First-principles data

(411) cubic Y4Pd3 surface (I-43d, no. 220) / r²SCAN / surface energy: 1.18 J/m²
(110) monoclinic HoMoO4Cl surface (C2/m, no. 12) / r²SCAN / surface energy: 0.49 J/m²
(001) monoclinic KNbSe2 surface (Cm, no. 8) / r2SCAN+rVV10 (remark: may be polar) / surface energy: 0.64 J/m²
(10-1) monoclinic K2TlIn3O6 surface (C2/m, no. 12) / r²SCAN / surface energy: 0.53 J/m²
(10-12) hexagonal Ca2La3Ge3 surface (P6_3/mcm, no. 193) / GGA-PBEsol / surface energy: 0.84 J/m²
(10-17) rhombohedral Mg9Zn2As4Te5 surface (R-3m, no. 166) / r2SCAN+rVV10 / surface energy: 0.66 J/m²
(110) orthorhombic NaAlGeO4 surface (Pna2_1, no. 33) / r²SCAN (remark: may be polar) / surface energy: 1.17 J/m²
(100) tetragonal NaBiSe2 surface (P4_12_12, no. 92) / r²SCAN / surface energy: 0.27 J/m²
(103) tetragonal OsAl2 surface (I4/mmm, no. 139) / r2SCAN+rVV10 / surface energy: 2.62 J/m²
K3Ta3Si2O13 (P-62m), (0001) surface / r²SCAN / surface energy: 0.70 J/m²
(112) CuAu-type In0.5Ga0.5As surface / r2SCAN+rVV10 / surface energy: 0.74 J/m²
(331) cubic FeRh2Zn surface (Fm-3m, no. 225) / r²SCAN / surface energy: 2.34 J/m²
(1-10) triclinic Cd15PbGe8Si8P32 surface (P1, no. 1) / r²SCAN (remark: may be polar) / surface energy: 0.72 J/m²
(010) triclinic Zn4Ti3Ge3O16 surface (P1, no. 1) / r²SCAN / surface energy: 1.10 J/m²
Zr3Ta2Si3C (P63/mcm), (21-30) surface / r²SCAN / surface energy: 2.39 J/m²
Pt3Au (P-3m1), (0001) surface / r²SCAN / surface energy: 0.82 J/m²
(20-1) monoclinic Ni5Si4 surface (P2_1/m, no. 11), nonmagnetic calculation / r²SCAN / surface energy: 1.94 J/m²
(151) orthorhombic TaNiB2 surface (Cmcm, no. 63), nonmagnetic calculation / GGA-PBEsol / surface energy: 3.10 J/m²
CsIr4Al3Sn (P4/nmm), (001) surface / r2SCAN+rVV10 / surface energy: 0.12 J/m²
(11-23) hexagonal MnGe surface (P6_3/mmc, no. 194) / r²SCAN / surface energy: 1.26 J/m²
(211) orthorhombic Mg3Pt17Ga4 surface (Pmmm, no. 47) / r²SCAN / surface energy: 1.76 J/m²
(101) tetragonal Sc7Pd40BeSn8 surface (I4/mmm, no. 139) / r²SCAN / surface energy: 1.40 J/m²
(110) cubic Ag3PO4 surface (P-43n, no. 218), differently terminated / r²SCAN (remark: may be polar) / surface energy: 0.65 J/m²
(10-10) trigonal Ni2IrGa3 surface (P-3m1, no. 164), nonmagnetic calculation / r²SCAN / surface energy: 1.22 J/m²